Calculated properties

Tl<sub>2</sub>CdU<sub>2</sub>Se<sub>6</sub> (C2/m, #12) was studied in r2SCAN+rVV10, where its V<sub>zz</sub>(Tl) equals -6.82 ×10²¹ V/m², its Tl-site field-gradient asymmetry parameter equals 0.06, its V<sub>zz</sub>(Cd) equals -3.60 ×10²¹ V/m² and its Cd-site field-gradient asymmetry parameter equals 0.38.
Y<sub>2</sub>CH<sub>2</sub> (P-3m1, #164) was studied in DFT (r2SCAN), where its V<sub>zz</sub>(Y) equals 1.36 ×10²¹ V/m², its Y-site field-gradient asymmetry parameter equals 0.00, its V<sub>zz</sub>(C) equals 0.61 ×10²¹ V/m², its C-site field-gradient asymmetry parameter equals 0.00, its V<sub>zz</sub>(H) equals 0.05 ×10²¹ V/m² and its H-site field-gradient asymmetry parameter equals 0.00.
Within r2SCAN+U, CsCeMnO<sub>3</sub> (Cmcm, #63) is found to have a V<sub>zz</sub>(Cs) of 7.56 ×10²¹ V/m², a Cs-site field-gradient asymmetry parameter of 0.17, a Cs quadrupolar coupling magnitude of 0.627 MHz, a highest pure quadrupole resonance frequency of cesium of 0.134 MHz, a V<sub>zz</sub>(Mn) of -8.70 ×10²¹ V/m² and a Mn-site field-gradient asymmetry parameter of 0.74.
Within DFT (r2SCAN), La<sub>2</sub>Rh<sub>4</sub>PdSb<sub>3</sub> (P-4m2, #115) is found to have a V<sub>zz</sub>(La) of 5.11 ×10²¹ V/m², a La-site field-gradient asymmetry parameter of 0.23, a La quadrupolar coupling magnitude of 25.4 MHz, a highest pure quadrupole resonance frequency of lanthanum of 5.42 MHz, a V<sub>zz</sub>(Pd) of 1.11 ×10²¹ V/m² and a Pd-site field-gradient asymmetry parameter of 0.00.
C<sub>13</sub>H<sub>8</sub>Br<sub>2</sub>O (Ccc2, #37) was studied in r2SCAN+rVV10, where its V<sub>zz</sub>(O) equals -17.9 ×10²¹ V/m², its O-site field-gradient asymmetry parameter equals 0.22, its O quadrupolar coupling magnitude equals 11.1 MHz, its highest pure quadrupole resonance frequency of oxygen equals 3.29 MHz, its V<sub>zz</sub>(Br) equals 73.9 ×10²¹ V/m² and its Br-site field-gradient asymmetry parameter equals 0.12.
TlPdIO6 (P312) was studied in DFT (r2SCAN), where its V<sub>zz</sub>(O) equals -15.0 ×10²¹ V/m², its O-site field-gradient asymmetry parameter equals 0.61, its O quadrupolar coupling magnitude equals 9.29 MHz and its highest pure quadrupole resonance frequency of oxygen equals 2.62 MHz.
Within r2SCAN+rVV10, LiYNpS<sub>4</sub> (Imma, #74) is found to have a V<sub>zz</sub>(Li) of -0.026 ×10²¹ V/m², a Li-site field-gradient asymmetry parameter of 0.60, a Li quadrupolar coupling magnitude of 0.025 MHz, a highest pure quadrupole resonance frequency of lithium of 0.013 MHz, a V<sub>zz</sub>(Y) of 1.62 ×10²¹ V/m² and an Y-site field-gradient asymmetry parameter of 0.60.
Within DFT (r2SCAN), Mg5Ni6Sn (Cmmm) is found to have a V<sub>zz</sub>(Sn) of 0.77 ×10²¹ V/m² and a Sn-site field-gradient asymmetry parameter of 0.05.
NbCo<sub>4</sub>Cu (F-43m, #216) was studied in DFT (r2SCAN), where its V<sub>zz</sub>(Nb) equals 0.00 ×10²¹ V/m², its V<sub>zz</sub>(Co) equals -4.53 ×10²¹ V/m², its Co-site field-gradient asymmetry parameter equals 0.00, its Co quadrupolar coupling magnitude equals 46.1 MHz, its highest pure quadrupole resonance frequency of cobalt equals 9.87 MHz and its V<sub>zz</sub>(Cu) equals 0.00 ×10²¹ V/m².
Within DFT (r2SCAN), LiMgPd<sub>4</sub>Sn<sub>2</sub> (R-3m, #166) is found to have a V<sub>zz</sub>(Li) of 0.00 ×10²¹ V/m², a V<sub>zz</sub>(Mg) of -0.04 ×10²¹ V/m², a Mg-site field-gradient asymmetry parameter of 0.00, a Mg quadrupolar coupling magnitude of 0.211 MHz, a highest pure quadrupole resonance frequency of magnesium of 0.063 MHz and a V<sub>zz</sub>(Sn) of 0.67 ×10²¹ V/m².
Within r2SCAN+U, Tl<sub>2</sub>ZnCoF<sub>6</sub> (Fm-3m, #225) is found to have a V<sub>zz</sub>(Tl) of 0.023 ×10²¹ V/m², a Tl-site field-gradient asymmetry parameter of 0.31, a V<sub>zz</sub>(Zn) of -0.134 ×10²¹ V/m², a Zn-site field-gradient asymmetry parameter of 0.07, a Zn quadrupolar coupling magnitude of 0.394 MHz and a highest pure quadrupole resonance frequency of zinc of 0.118 MHz.
Within DFT (r2SCAN), LaNi<sub>2</sub>Ge (R-3m, #166) is found to have a V<sub>zz</sub>(La) of -16.5 ×10²¹ V/m², a La-site field-gradient asymmetry parameter of 0.00, a La quadrupolar coupling magnitude of 82.0 MHz, a highest pure quadrupole resonance frequency of lanthanum of 17.6 MHz, a V<sub>zz</sub>(Ni) of 3.89 ×10²¹ V/m² and a Ni-site field-gradient asymmetry parameter of 0.00.
Within r2SCAN+rVV10, Sn3TeS8 (R-3m) is found to have a V<sub>zz</sub>(Sn) of 1.33 ×10²¹ V/m², a Sn-site field-gradient asymmetry parameter of 0.42, a V<sub>zz</sub>(Te) of 0.91 ×10²¹ V/m² and a Te-site field-gradient asymmetry parameter of 0.00.
Na<sub>3</sub>LiU<sub>2</sub>S<sub>6</sub> (C2/m, #12) was studied in DFT (r2SCAN), where its V<sub>zz</sub>(Li) equals 0.03 ×10²¹ V/m².
BaC<sub>2</sub>O<sub>4</sub>·2H<sub>2</sub>O (P2<sub>1</sub>/c, #14) was studied in r2SCAN+rVV10, where its V<sub>zz</sub>(Ba) equals 4.65 ×10²¹ V/m², its Ba-site field-gradient asymmetry parameter equals 0.61, its Ba quadrupolar coupling magnitude equals 26.5 MHz and its highest pure quadrupole resonance frequency of barium equals 14.1 MHz.
Within r2SCAN+rVV10, La<sub>3</sub>AuGeSe<sub>7</sub> (P6<sub>3</sub>, #173) is found to have a V<sub>zz</sub>(La) of -6.66 ×10²¹ V/m², a La-site field-gradient asymmetry parameter of 0.84, a La quadrupolar coupling magnitude of 33.1 MHz, a highest pure quadrupole resonance frequency of lanthanum of 6.57 MHz, a V<sub>zz</sub>(Ge) of -1.85 ×10²¹ V/m² and a Ge-site field-gradient asymmetry parameter of 0.00.
Rb3NaPu2Se6 (C2/m, No. 12) was studied in r2SCAN+rVV10, where its V<sub>zz</sub>(Na) equals 0.37 ×10²¹ V/m², its Na-site field-gradient asymmetry parameter equals 0.30, its Na quadrupolar coupling magnitude equals 0.929 MHz and its highest pure quadrupole resonance frequency of sodium equals 0.471 MHz.
Within r2SCAN+rVV10, Rb<sub>3</sub>AgS<sub>2</sub> (R-3c, #167) is found to have a V<sub>zz</sub>(S) of 7.37 ×10²¹ V/m², a S-site field-gradient asymmetry parameter of 0.00, a S quadrupolar coupling magnitude of 12.4 MHz and a highest pure quadrupole resonance frequency of sulfur of 6.18 MHz.
Within DFT (r2SCAN), Zr3NiPdAuAl3 (P-6) is found to have a V<sub>zz</sub>(Al) of 0.97 ×10²¹ V/m², an Al-site field-gradient asymmetry parameter of 0.25, an Al quadrupolar coupling magnitude of 3.44 MHz and a highest pure quadrupole resonance frequency of aluminum of 1.02 MHz.
Li<sub>4</sub>Mn<sub>3</sub>Cr(PO<sub>4</sub>)<sub>4</sub> (Pm, #6) was studied in r2SCAN+U, where its V<sub>zz</sub>(Cr) equals 9.15 ×10²¹ V/m², its Cr-site field-gradient asymmetry parameter equals 0.16, its Cr quadrupolar coupling magnitude equals 33.2 MHz and its highest pure quadrupole resonance frequency of chromium equals 16.7 MHz.
SrPtZnGe<sub>2</sub> (I-4m2, #119) was studied in DFT (r2SCAN), where its V<sub>zz</sub>(Sr) equals -0.62 ×10²¹ V/m², its Sr-site field-gradient asymmetry parameter equals 0.00, its Sr quadrupolar coupling magnitude equals 4.58 MHz, its highest pure quadrupole resonance frequency of strontium equals 0.763 MHz, its V<sub>zz</sub>(Zn) equals -1.06 ×10²¹ V/m² and its Zn-site field-gradient asymmetry parameter equals 0.00.
KTlCdGeTe<sub>4</sub> (I222, #23) was studied in r2SCAN+rVV10, where its V<sub>zz</sub>(K) equals -0.84 ×10²¹ V/m², its K-site field-gradient asymmetry parameter equals 0.99, its K quadrupolar coupling magnitude equals 1.23 MHz, its highest pure quadrupole resonance frequency of potassium equals 0.706 MHz, its V<sub>zz</sub>(Tl) equals -7.44 ×10²¹ V/m² and its Tl-site field-gradient asymmetry parameter equals 0.02.
Ca<sub>2</sub>MgFeO<sub>6</sub> (C2/m, #12) was studied in r2SCAN+U, where its V<sub>zz</sub>(Ca) equals -1.77 ×10²¹ V/m², its Ca-site field-gradient asymmetry parameter equals 0.35, its Ca quadrupolar coupling magnitude equals 1.75 MHz, its highest pure quadrupole resonance frequency of calcium equals 0.370 MHz, its V<sub>zz</sub>(Mg) equals -0.16 ×10²¹ V/m² and its Mg-site field-gradient asymmetry parameter equals 0.56.
Within r2SCAN+rVV10, praseodymium bromide (P6<sub>3</sub>/m, #176) is found to have a V<sub>zz</sub>(Br) of -9.69 ×10²¹ V/m², a Br-site field-gradient asymmetry parameter of 0.53, a Br quadrupolar coupling magnitude of 72.3 MHz and a highest pure quadrupole resonance frequency of bromine of 37.8 MHz.
Within DFT (r2SCAN), Na3LiZr2O6 (C2/m) is found to have a V<sub>zz</sub>(Li) of 0.034 ×10²¹ V/m², a Li-site field-gradient asymmetry parameter of 0.04, a Li quadrupolar coupling magnitude of 0.033 MHz, a highest pure quadrupole resonance frequency of lithium of 0.016 MHz, a V<sub>zz</sub>(Zr) of 4.30 ×10²¹ V/m² and a Zr-site field-gradient asymmetry parameter of 0.07.
Cs<sub>3</sub>La(AsO<sub>4</sub>)<sub>2</sub> (P-3m1, #164) was studied in DFT (r2SCAN), where its V<sub>zz</sub>(La) equals 5.49 ×10²¹ V/m², its La-site field-gradient asymmetry parameter equals 0.00, its La quadrupolar coupling magnitude equals 27.4 MHz, its highest pure quadrupole resonance frequency of lanthanum equals 5.86 MHz, its V<sub>zz</sub>(As) equals -5.91 ×10²¹ V/m² and its As-site field-gradient asymmetry parameter equals 0.00.
ScRh3Ga2 (Cmmm) was studied in DFT (r2SCAN), where its V<sub>zz</sub>(Sc) equals -0.36 ×10²¹ V/m², its Sc-site field-gradient asymmetry parameter equals 0.36, its Sc quadrupolar coupling magnitude equals 1.94 MHz, its highest pure quadrupole resonance frequency of scandium equals 0.410 MHz, its V<sub>zz</sub>(Ga) equals 1.24 ×10²¹ V/m² and its Ga-site field-gradient asymmetry parameter equals 0.53.
Within r2SCAN+U, Li<sub>3</sub>Co(CO<sub>3</sub>)(PO<sub>4</sub>) (P2<sub>1</sub>/m, #11) is found to have a V<sub>zz</sub>(P) of 1.13 ×10²¹ V/m² and a P-site field-gradient asymmetry parameter of 0.87.
Within DFT (r2SCAN), Na<sub>5</sub>SrNbP<sub>4</sub> (Cc, #9) is found to have a V<sub>zz</sub>(Sr) of -4.99 ×10²¹ V/m², a Sr-site field-gradient asymmetry parameter of 0.05, a Sr quadrupolar coupling magnitude of 36.8 MHz, a highest pure quadrupole resonance frequency of strontium of 6.13 MHz, a V<sub>zz</sub>(Nb) of -1.68 ×10²¹ V/m² and a Nb-site field-gradient asymmetry parameter of 0.49.
Within DFT (r2SCAN), La<sub>2</sub>CuSi (Amm2, #38) is found to have a V<sub>zz</sub>(Cu) of 7.10 ×10²¹ V/m², a Cu-site field-gradient asymmetry parameter of 0.55, a Cu quadrupolar coupling magnitude of 37.8 MHz, a highest pure quadrupole resonance frequency of copper of 19.8 MHz, a V<sub>zz</sub>(Si) of -1.21 ×10²¹ V/m² and a Si-site field-gradient asymmetry parameter of 0.50.
Sn<sub>2</sub>Sb<sub>2</sub>Te<sub>5</sub> (P-3m1, #164) was studied in r2SCAN+rVV10, where its V<sub>zz</sub>(Sn) equals 0.141 ×10²¹ V/m², its Sn-site field-gradient asymmetry parameter equals 0.00, its V<sub>zz</sub>(Sb) equals -1.11 ×10²¹ V/m², its Sb-site field-gradient asymmetry parameter equals 0.00, its Sb quadrupolar coupling magnitude equals 14.6 MHz and its highest pure quadrupole resonance frequency of antimony equals 4.38 MHz.
Within r2SCAN+rVV10, Cs<sub>2</sub>RhBr<sub>6</sub> (Fm-3m, #225) is found to have a V<sub>zz</sub>(Cs) of 1.33 ×10²¹ V/m², a Cs-site field-gradient asymmetry parameter of 0.00, a Cs quadrupolar coupling magnitude of 0.110 MHz, a highest pure quadrupole resonance frequency of cesium of 0.024 MHz, a V<sub>zz</sub>(Rh) of 15.5 ×10²¹ V/m² and a Rh-site field-gradient asymmetry parameter of 0.00.